Computed values

| Crystal | Space group | Case | Theory | Remark | Result |
|---|---|---|---|---|---|
| β-Si₃N₄(101̄0) with NH₂ and NH coverages of 4.5 and 4.5 nm⁻² | - | band of the Si-N stretch of NH2 bonded to Si (2 modes per cell) at the reacting site before the step N-H* + SiMe3(NMe2) → N-SiMe3* + HNMe2, 1.3 nm² cell | rev-vdW-DF2 | - | average length of the stretching bonds 1.742 Å |
| hydroxylated β-Ga2O3(010), with 5.8 terminal OH and 5.8 bridging OH per nm² | - | surface O atom (bonded to 2 H and Ga; 0.1 Å below the adsorbate-free surface's top heavy atom) beside intact adsorbed MoF6, coverage 0.73 per nm² | r²SCAN ΔSCF on r²SCAN+rVV10 geometries | its lab check passed, but had no case like this; at best metastable, as a reacted form is lower; a bond of the surface opens | O 1s binding energy (referenced to the vacuum level of the adsorbate-free surface, calibrated to one measured line) 539.72 eV; E_B(O 1s) − E_B(substrate O 1s) 3.98 eV; initial-state contribution to the O 1s core-level shift relative to the substrate peak 2.09 eV; final-state relaxation term in BE(O 1s) − BE(substrate O 1s) 1.89 eV |
| amorphous In-Ga-Zn oxide (In:Ga:Zn = 1:3:6) | - | O atom (bonded to 2 Ga and 1 Zn; 2.57 Å from the defect) at interstitial H (charge -1; as a hydroxyl; nearest metals Zn at 2.4 Å, In at 2.6 Å, Ga at 2.6 Å, Ga at 2.6 Å and Zn at 2.7 Å) | DFT (r2SCAN) | not checked against measurements; a learned potential made the glass; metals trap two of the electrons, and in HSE06 such forms are almost never as stable as charge +1; without the cell's charged background, about 0.2 eV higher per unit of positive charge; with the core hole its sign may differ | initial-state O 1s binding energy relative to the average for oxygen in the defect-free film -0.14 eV; change in the atom's initial-state O 1s binding energy on introducing the defect -0.41 eV |
| α-cristobalite SiO₂(101) surface with 4.9 single silanol groups per nm² | - | band of the Hf-Cl stretch of Cl bonded to Hf (2 modes per cell) at the reacting site after the step O-HfCl3* + H2Se → O-HfCl2(SeH)* + HCl (earlier: HfCl4 binds at O-H and loses Cl as HCl), 1.6 nm² cell | DFT (PBEsol) | such values missed their lab check in r2SCAN+rVV10; the product may have lower forms; less sure, as it couples to atoms that were held | harmonic band position averaged over modes with intensities as weights 352 cm-1 |
| gallium zinc oxide (amorphous, 1 Ga per 1 Zn) | - | O atom (bonded to 3 Ga at 1.83 to 2.08 Å), defect-free, quenched sample 8 | HSE06 on r²SCAN geometries | such values missed their lab check; a learned potential made the glass | C_Q(¹⁷O) 4.72 MHz |
| substrate-free Hf₀.₅Zr₀.₅O₂ film 6 cation layers thick, cut parallel to the (1̄11) plane of the monoclinic P21/c crystal | - | Hf and Zr in alternate planes, with 2 H2O taken up on each face, doped with 2 Gd for Hf and 1 O vacancy per 44 Å² cell, dopants in the second cation layer at the face with the higher vacuum level before doping | r²SCAN+rVV10 | this method missed its lab check | energy of segregation from the middle of the film (negative if exothermic) -0.252 eV per Gd |
| Si_i near the SiO₂/Si₃N₄ interface | - | 2.3 Å into the amorphous Si3N4 from interface 1, bonded to 2 N at charge +2, bonded to 1 N + 3 Si at charge -2, Fermi level at the VBM of amorphous Si3N4, against Si | HISS | one site in one model; includes a wider rearrangement of the stack; the defect moves or rebonds away from this site; not converged with the cell's size; not checked against measurements | E_form(q = -2) 9.91 eV |
| PtCl₂(CO)₂* → PtCl(CO)₂* + Cl* elementary reaction on Si-terminated PtSi ((011) facet, axes b < a < c) with an I precoverage of 5.7 per nm² | - | 1.58 nm² cell | harmonic transition-state theory on rev-vdW-DF2 | this method missed its lab check on clean surfaces' barriers; the surface itself rearranges; it may split as it lands; the barrier may be far too high, as the top wasn't joined to the reactant; no saddle, as the path falls straight to the products; may be too fast, as any rise to the separated fragments isn't counted | 200 °C forward rate constant, log10(k/s⁻¹) 4.7; 300 °C forward rate constant, log10(k/s⁻¹) 6.0; 400 °C forward rate constant, log10(k/s⁻¹) 7.0 |
| the reaction Rh(Me-amd)(CO)2* → Rh(CO)2* + Me-amd* on Rh(111) precovered with 1.9 Me-amd per nm² | - | 1.57 nm² cell, Me-amd: N,N'-dimethylacetamidinate | rev-vdW-DF2 | the saddle has no imaginary mode on a rigid slab; the saddle is mainly another motion than the bond's breaking | length of the breaking Rh-N bond in the transition state 2.32 Å; net Bader charge on the adsorbate in the activated complex -0.71 e; ZPVE correction to the forward barrier height 0.00 eV |
| slab of GaN(101̄0) with one NH₂ adsorbed at each top-layer Ga site and one H at each top-layer N site | - | etch step *Ga + *NH2 + HF(g) + H2O(g) → *Ga-F + H2O(g) + NH3(g) (HF turning NH2 into NH3, with H2O as the proton's relay), 0.99 nm² cell | rev-vdW-DF2//r²SCAN+rVV10 | not checked against measurements | energy barrier measured from an intermediate state 0.42 eV; saddle-point energy relative to the separated-reactant asymptote -1.19 eV; backward barrier from a reaction intermediate 0.23 eV |
| an uncharged 180° domain wall in an NbOI2-type monolayer of NbOClBr (Cl and Br on alternate bridges, with the metals paired across Cl) | - | started within a pair of chains, two walls per 4 cells | DFT (PBEsol) | not checked against measurements; the wall may be at a saddle, and functionals differ widely | domain wall energy (negative if stripe domains are favored) 1.00 meV/Å; wall width from the steepest gradient between rows 3.1 Å; max. polar off-centering between DWs divided by the monodomain value 1 |
| HfO₂ | Pca2₁ | Y_Hf–v_O complex, charge 0, spin 1/2, on the O site with 3 Hf at a mean 2.10 Å, about C1 symmetry, nucleus: O with 3 Hf at 2.07 to 2.16 Å and 1 Y at 3.01 Å, 4.76 Å from the atom with the most spin | hybrid DFT (HSE06) | the electron may be partly the host's own | ¹⁷O Fermi contact term -10.4 MHz; A_dip(¹⁷O) (A∥ = A_iso + 2A_dip) -3.32 MHz; ∫(ρ↑ − ρ↓) dV over the atom's Voronoi cell 0.041 electrons; s contribution to the site's PAW-sphere spin magnetisation 0.001 electrons; local p-channel spin population (PAW-sphere projection) 0.014 electrons |